DFT results

According to RPBE//rev-vdW-DF2, BH₃ adsorbed on F-precovered Ir(211) with 14.6 F atoms per nm² (1.09 nm² cell) (remark: the same calculation in rev-vdW-DF2 missed its lab check on clean surfaces; the layer rearranges into a higher form than its reference, and a lower one may exist; the layer has a lower arrangement that the search missed) has an adsorption energy (negative if bound) of -0.63 eV.
At the optB88-vdW//rev-vdW-DF2 level, AlCl₃ adsorbed on an aluminum-terminated Al₃Ta(110) slab precovered with 15.1 fluorine atoms per nm² (1.4 nm² cell) (remark: the same calculation in rev-vdW-DF2 missed its lab check on clean surfaces; the surface itself rearranges; the layer rearranges into a lower form than its reference; it may split as it lands; the search may have missed a lower arrangement of the layer; may include a further rebuilding of the surface) shows an adsorption energy (negative if bound) of -1.66 eV.
According to r2SCAN+rVV10//rev-vdW-DF2, MoBr₄ adsorbed on the Mo(110) surface precovered with 7.1 × 10^14 CH₃/cm² (1.12 nm² cell) (remark: the same calculation in rev-vdW-DF2 missed its lab check on clean surfaces) has an adsorption energy (negative if bound) of -1.76 eV.
At the RPBE level, PH₃ on clean Ag(111) (coverage 0.87 per nm², intact) (remark: the same calculation in r2SCAN+rVV10 missed its lab check) shows an adsorption energy (negative if bound) of -0.06 eV.
At the ωB97M-V//r2SCAN+rVV10 level, SiMe4 adsorbed on GaN(0001), with OH on three in four of the top Ga atoms and H2O on the rest (coverage 0.95 per nm², intact) (remark: not checked against measurements; the slab has an unscreened polarization field; the surface is metastable, as it has a lower form) shows an adsorption energy (negative if bound) of -0.39 eV.
According to r2SCAN+rVV10, H₂O₂ on unpassivated Cu₂O(111) (coverage 0.81 per nm², intact) (remark: at best metastable, as a reacted form is lower in r2SCAN+rVV10) has an adsorption energy (negative if bound) of -1.21 eV.
At the RPBE//rev-vdW-DF2 level, Co(CO)4 adsorbed on Co/Si-terminated CoSi(100) precovered with 6.8 Cl per nm² (1.17 nm² cell) (remark: the same calculation in rev-vdW-DF2 missed its lab check on clean surfaces; the surface itself rearranges; the layer rearranges into a higher form than its reference, and a lower one may exist; a pose with a barely broken bond is lower; an adsorbed state may be short-lived; it may split as it lands) shows an adsorption energy (negative if bound) of 1.12 eV.
According to rev-vdW-DF2//r2SCAN+rVV10, AlMe2(OiPr) adsorbed on Si(111), with one Cl on each top Si atom (coverage 0.87 per nm², intact) (remark: not checked against measurements; counts from the monomer, though the vapour can be largely dimers; at best metastable, as a reacted form is lower in r2SCAN+rVV10) has an adsorption energy (negative if bound) of -0.44 eV.
According to HSE06-D3//r2SCAN+rVV10, hexafluoroacetylacetone (enol) adsorbed on bare β-Si3N4(0001) (coverage 0.67 per nm², intact) (remark: not checked against measurements; the surface is metastable, as it has a lower form; at best metastable, as a reacted form is lower in r2SCAN+rVV10) has an adsorption energy (negative if bound) of -6.19 eV.
According to RPBE//rev-vdW-DF2, Ni(CO)₄ at Ni-terminated Ni₂Si(100) (δ phase, b < a < c axis convention) precovered by 13.4 Si per nm² (1.05 nm² cell) (remark: the same calculation in rev-vdW-DF2 missed its lab check on clean surfaces; the surface itself rearranges) has an adsorption energy (negative if bound) of 0.22 eV.
According to r2SCAN+rVV10//rev-vdW-DF2, AlCpI2 adsorbed on Al/Cu-terminated θ-CuAl2(101) (remark: the same calculation in rev-vdW-DF2 missed its lab check) has an adsorption energy (negative if bound) of -2.10 eV and a formation energy (against Al(s), CH4(g), HI(g) and H2(g)) of 2.35 eV.
At the HSE06-D3//r2SCAN+rVV10 level, BCl₃ on a GaAs(100)-(2×2) surface terminated by As-S heterodimers (coverage 0.78 per nm², intact) (remark: not checked against measurements) shows an adsorption energy (negative if bound) of -0.84 eV.
At the rev-vdW-DF2 level, Al(CH₃)₃ adsorbed on O-precovered Ru(0001) with 9.8 O atoms per nm² (1.02 nm² cell) (remark: this method missed its lab check on clean surfaces; an adsorbed state may be short-lived) shows an adsorption energy (negative if bound) of -1.47 eV and a change in adsorption energy from the clean surface (positive if weaker) of 0.40 eV.
At the r2SCAN+rVV10 level, W(CO)₆ on Si-CH₃-terminated α-cristobalite SiO₂(101) (4.9 Si-CH₃ per nm²) (coverage 0.61 per nm², intact) (remark: not checked against measurements) shows an adsorption energy (negative if bound) of -0.39 eV.
At the optB88-vdW//rev-vdW-DF2 level, H₂O adsorbed on Cl-precovered Rh(211) with 5.6 Cl atoms per nm² (1.07 nm² cell) (remark: the same calculation in rev-vdW-DF2 missed its lab check on clean surfaces) shows an adsorption energy (negative if bound) of -0.75 eV and a change in adsorption energy from the clean surface (positive if weaker) of -0.09 eV.
According to rev-vdW-DF2, CO adsorbed on Ru/Si-terminated CsCl-type RuSi(110) precovered with 12.3 O per nm² (0.97 nm² cell) (remark: this method missed its lab check on clean surfaces; the surface itself rearranges; the layer rearranges into a lower form than its reference; the search may have missed a lower arrangement of the layer; may include a further rebuilding of the surface) has an adsorption energy (negative if bound) of -0.91 eV and a change in adsorption energy from the clean surface (positive if weaker) of 0.86 eV.
According to r2SCAN+rVV10//rev-vdW-DF2, AlI3 adsorbed on Al/Rh-terminated RhAl(110) precovered with 5.9 Cl per nm² (1.01 nm² cell) (remark: the same calculation in rev-vdW-DF2 missed its lab check on clean surfaces; an adsorbate has partly split; a ligand has nearly left the adsorbed molecule) has an adsorption energy (negative if bound) of -2.27 eV.
According to rev-vdW-DF2//r2SCAN+rVV10, SiF₂ adsorbed on the clean m-ZrO₂(1̄11) surface (coverage 0.75 per nm², intact) (remark: not checked against measurements; electrons probably enter the slab's conduction band, so it's sensitive to the cell and method; a bond of the surface opens) has an adsorption energy (negative if bound) of -1.03 eV.
According to RPBE//rev-vdW-DF2, Al(CH₃)₂Cl adsorbed on (110)-oriented, Al/Co-terminated CoAl after prior adsorption of 6.6 Cl atoms per nm² (0.91 nm² cell) (remark: the same calculation in rev-vdW-DF2 missed its lab check on clean surfaces; an adsorbed state may be short-lived) has an adsorption energy (negative if bound) of 1.20 eV.
According to r2SCAN+rVV10, EtOH adsorbed on AlN(10-10), with one NH2 on each top Al and one H on each top N (coverage 1.08 per nm², intact) (remark: not checked against measurements) has an adsorption energy (negative if bound) of -0.65 eV.
At the optB88-vdW//rev-vdW-DF2 level, atomic F adsorbed on Si-terminated MnP-type RhSi(011) (axes b < a < c) precovered with 15.2 Si per nm² (1.58 nm² cell) (remark: the same calculation in rev-vdW-DF2 missed its lab check on clean surfaces) shows an adsorption energy (negative if bound) of -5.44 eV and a change in adsorption energy from the clean surface (positive if weaker) of 0.05 eV.
According to rev-vdW-DF2, Si2H6 adsorbed on Si-terminated NiSi2(111) precovered with 8.7 Cl per nm² (1.15 nm² cell) (remark: this method missed its lab check on clean surfaces; the surface itself rearranges) has an adsorption energy (negative if bound) of -0.26 eV and a change in adsorption energy from the clean surface (positive if weaker) of 0.10 eV.
At the rev-vdW-DF2 level, NF₃ on clean Al(111) (coverage 0.91 per nm², intact) (remark: the same calculation in r2SCAN+rVV10 missed its lab check; at best metastable, as a reacted form is lower in r2SCAN+rVV10) shows an adsorption energy (negative if bound) of -0.13 eV.
According to ωB97M-V//r2SCAN+rVV10, SiH2(NHtBu)2 adsorbed on bare rutile TiO2(110) (coverage 0.65 per nm², intact) (remark: not checked against measurements; depends on the slab's thickness; at best metastable, as a reacted form is lower in r2SCAN+rVV10) has an adsorption energy (negative if bound) of -2.19 eV.